DFT results

| Compound | Space group | Method | E_g^dir − E_g (DD-r2SCANH) [eV] |
|---|---|---|---|
| orthorhombic beryllium silicon nitride | Pna21 | DD-r2SCANH | 0.17 |
| Pb3Zr2TiO9 | P3m1 | DD-r2SCANH with spin-orbit coupling | 0.00 |
| ZnGaPS | Pmn21 | DD-r2SCANH with spin-orbit coupling | 0.05 |
| Ag2CuPSe4 | I-4 | DD-r2SCANH with spin-orbit coupling | 0.00 |
| zinc-blende gallium(III) nitride | F-43m | DD-r2SCANH with spin-orbit coupling | 0.00 |
| LTA-type zeolite silicon dioxide | - | DD-r2SCANH | 0.00 |
| Ti2GeO6 | P42/mnm | DD-r2SCANH with spin-orbit coupling | 0.00 |
| TiSn6O8 | F-43m | DD-r2SCANH with spin-orbit coupling | 0.03 |
| Mg3As2 (magnesium arsenide) | I-42d | DD-r2SCANH with spin-orbit coupling | 0.00 |
| Sr2ScInO4F2 | P21/c | DD-r2SCANH with spin-orbit coupling | 0.10 |
| Ba3Lu3H2O6F | C2 | DD-r2SCANH with spin-orbit coupling | 0.17 |
| Li7TaO6 | R3 | DD-r2SCANH with spin-orbit coupling | 0.22 |